Computed values

We ran r²SCAN on Rb3Lu2(AsO4)3 (C2) (remark: without LO-TO splitting) and found that its top zone-centre optical mode is 921 cm^-1.
We ran r2SCAN+rVV10 on Ti2O3(CNO)2 (P-1) (remark: without LO-TO splitting) and found that its top zone-centre optical mode is 2257 cm^-1.
We ran r²SCAN on Ra2BiF7 (Cm) (remark: without LO-TO splitting) and found that its top zone-centre optical mode is 454 cm^-1.
When Ba2HfTe2Se2 (I4/mmm) is calculated with r2SCAN+rVV10 (remark: without LO-TO splitting), the top zone-centre optical mode is 224 cm^-1.
We ran r²SCAN on chalcopyrite NaPN2 (I-42d) (remark: without LO-TO splitting) and found that its top zone-centre optical mode is 1110 cm^-1.
We ran HSE on Mg(IO3)2 (P21) (remark: without LO-TO splitting) and found that its top zone-centre optical mode is 878 cm^-1.
We ran r2SCAN+rVV10 on LiNbF6 (R-3) (remark: without LO-TO splitting) and found that its top zone-centre optical mode is 685 cm^-1.
We ran r²SCAN on RbTlI3Br (I4mm) (remark: without LO-TO splitting) and found that its top zone-centre optical mode is 166 cm^-1.